Computed values

Formula & Space group & Theory & Spin splitting between the valence band edges [eV] & Conduction band edge splitting ΔE$_{c}$ between spin channels [eV] \\
\hline
Li2CaNpCl8 & P-1 & r2SCAN+U & 0.22 & 0.73 \\